La<sub>2</sub>Pd<sub>4</sub>As<sub>3</sub>Sb [P-4m2, no. 115]; r2SCAN+SOC; DOS within ~0.2 eV of E<sub>F</sub>: 0.418 states/eV per atom
Pd<sub>8</sub>Ge [I4/mmm, no. 139]; HSE06; DOS within ~0.2 eV of E<sub>F</sub>: 0.732 states/eV per atom
SrGa<sub>2</sub> [P6/mmm, no. 191]; PBEsol; DOS within ~0.2 eV of E<sub>F</sub>: 0.440 states/eV per atom; ⟨v<sub>F</sub>⟩: 5.601 10⁵ m/s; shear modulus (VRH average): 34.33 GPa; Young's modulus E in the Hill approximation: 82.89 GPa; stiffness matrix element C11: 114.6 GPa; stiffness matrix element C12: 29.58 GPa
Re<sub>4</sub>FeAl<sub>5</sub> [P4/mmm, no. 123]; LDA; DOS within ~0.2 eV of E<sub>F</sub>: 1.056 states/eV per atom
TiFePd2 [I4/mmm]; r2SCAN (remark: doubtful); DOS within ~0.2 eV of E<sub>F</sub>: 0.609 states/eV per atom; ⟨v<sub>F</sub>⟩: 4.118 10⁵ m/s; spin polarization near E<sub>F</sub>: -36.39 %; shear modulus (VRH average): 78.59 GPa; Young's modulus E in the Hill approximation: 205.1 GPa; stiffness matrix element C11: 229.1 GPa
Zr2TiTe6 [C2/m]; vdW-DF2; DOS within ~0.2 eV of E<sub>F</sub>: 0.350 states/eV per atom
Ba2Pt4GeSb3 [P-4m2], +0.8% biaxial strain in the (110) plane; r2SCAN (remark: doubtful); DOS within ~0.2 eV of E<sub>F</sub>: 0.535 states/eV per atom
Lu2PBi [P4/nmm]; r2SCAN; DOS within ~0.2 eV of E<sub>F</sub>: 0.153 states/eV per atom
1T-TiTe2 [P-3m1], -1% uniaxial strain along [11-20]; r2SCAN+rVV10; DOS within ~0.2 eV of E<sub>F</sub>: 0.420 states/eV per atom; ⟨v<sub>F</sub>⟩: 4.139 10⁵ m/s
Ba<sub>2</sub>ScAuS<sub>6</sub> [Fm-3m, no. 225]; PBEsol; DOS within ~0.2 eV of E<sub>F</sub>: 0.559 states/eV per atom
TiPtSn [P6<sub>3</sub>/mmc, no. 194], keeping the TiPtAl lattice; MS-B86bl; DOS within ~0.2 eV of E<sub>F</sub>: 0.663 states/eV per atom
Mo4Ru5Al [P4/mmm], +1.5% shear strain between [100] and [001]; OFR2; DOS within ~0.2 eV of E<sub>F</sub>: 0.970 states/eV per atom
Ni<sub>7</sub>Mg [Fm-3m, no. 225]; MS-B86bl; DOS within ~0.2 eV of E<sub>F</sub>: 0.942 states/eV per atom; spin polarization near E<sub>F</sub>: -62.46 %; max. atomic spin moment m<sub>s</sub>: 0.702 Bohr magnetons
V<sub>2</sub>CSb [P6<sub>3</sub>/mmc, no. 194], (0001) biaxial strain, ε = +1.5%; r2SCAN; DOS within ~0.2 eV of E<sub>F</sub>: 0.928 states/eV per atom; strain energy: 6.013 meV atom⁻¹; average in-plane normal stress (+ tensile, − compressive): 4.763 GPa
Mn4NbPtC2 [Immm]; r2SCAN; DOS within ~0.2 eV of E<sub>F</sub>: 0.612 states/eV per atom; spin polarization near E<sub>F</sub>: -14.76 %; max. atomic spin moment m<sub>s</sub>: 1.541 Bohr magnetons
TmAuGe [P6<sub>3</sub>mc, no. 186]; PBEsol+SOC; DOS within ~0.2 eV of E<sub>F</sub>: 3.053 states/eV per atom; max. atomic spin moment m<sub>s</sub>: 1.240 Bohr magnetons; largest single-atom μ<sub>orb</sub> (magnitude): 2.364 Bohr magnetons
TaRhCu<sub>2</sub> [Pmmn, no. 59]; PBEsol; DOS within ~0.2 eV of E<sub>F</sub>: 0.492 states/eV per atom
CsEuTe2 [P63/mmc]; r2SCAN; DOS within ~0.2 eV of E<sub>F</sub>: 0.802 states/eV per atom; spin polarization near E<sub>F</sub>: 76.89 %; max. atomic spin moment m<sub>s</sub>: 6.287 Bohr magnetons
PtAgCuAl<sub>5</sub> [P3m1, no. 156]; SCAN; DOS within ~0.2 eV of E<sub>F</sub>: 0.247 states/eV per atom
La<sub>2</sub>Ir<sub>3</sub>CuGa<sub>4</sub> [P-4m2, no. 115], (110) biaxial strain, ε = -1%; r2SCAN; DOS within ~0.2 eV of E<sub>F</sub>: 0.677 states/eV per atom; average in-plane normal stress (+ tensile, − compressive): -0.472 GPa
Ta<sub>3</sub>Hf<sub>2</sub>W<sub>3</sub> [Immm, no. 71]; mBEEF; DOS within ~0.2 eV of E<sub>F</sub>: 1.005 states/eV per atom
V<sub>2</sub>PdLi [P4/mmm, no. 123]; r2SCAN; DOS within ~0.2 eV of E<sub>F</sub>: 0.894 states/eV per atom
Sb2AuTe4 [P3m1]; OFR2; DOS within ~0.2 eV of E<sub>F</sub>: 0.498 states/eV per atom
Fe<sub>4</sub>Co<sub>4</sub>N [I4/mmm, no. 139], [110]–[001] shear strain: +3.6%; LDA; DOS within ~0.2 eV of E<sub>F</sub>: 1.027 states/eV per atom; spin polarization near E<sub>F</sub>: -50.74 %; max. atomic spin moment m<sub>s</sub>: 2.190 Bohr magnetons
Ca2PbBiO6 [R3], -1% biaxial strain in the (10-10) plane; PBEsol; DOS within ~0.2 eV of E<sub>F</sub>: 0.218 states/eV per atom; strain energy: 1.741 meV atom⁻¹; average in-plane normal stress (+ tensile, − compressive): -1.688 GPa
η-AuSn4 [Ccce], +5.4% shear strain between [001] and [100]; r2SCAN; DOS within ~0.2 eV of E<sub>F</sub>: 0.412 states/eV per atom; strain energy: 6.795 meV atom⁻¹; shear stress τ: 1.589 GPa
In<sub>3</sub>As<sub>2</sub>Sb [P-3m1, no. 164], under uniaxial strain of +2.4% in the [0001] direction; r2SCAN; DOS within ~0.2 eV of E<sub>F</sub>: 0.445 states/eV per atom; strain energy: 3.065 meV atom⁻¹; uniaxial stress (tension positive): 1.711 GPa
V<sub>4</sub>N [Pm-3m, no. 221], (110) biaxial strain, ε = +1%; LDA (VWN); DOS within ~0.2 eV of E<sub>F</sub>: 1.196 states/eV per atom
GdCuO<sub>3</sub> [R-3c, no. 167]; PBEsol; DOS within ~0.2 eV of E<sub>F</sub>: 0.248 states/eV per atom; spin polarization near E<sub>F</sub>: -1.95 %; max. atomic spin moment m<sub>s</sub>: 6.790 Bohr magnetons
CaInVF<sub>6</sub> [P312, no. 149], uniaxial strain ∥ [0001]: +2%, transverse dimensions constant; BLYP; DOS within ~0.2 eV of E<sub>F</sub>: 0.918 states/eV per atom; spin polarization near E<sub>F</sub>: 100 %; max. atomic spin moment m<sub>s</sub>: 1.829 Bohr magnetons
PbCuO2 [Cmmm]; r2SCAN; DOS within ~0.2 eV of E<sub>F</sub>: 0.344 states/eV per atom
VPt<sub>3</sub> [Pm-3m, no. 221]; PBEsol; DOS within ~0.2 eV of E<sub>F</sub>: 1.071 states/eV per atom; spin polarization near E<sub>F</sub>: 73.95 %; max. atomic spin moment m<sub>s</sub>: 1.390 Bohr magnetons [measured: VPt3 (phase not stated): ordered moment = 1 μB (for V, 1.7 K, atomically ordered)]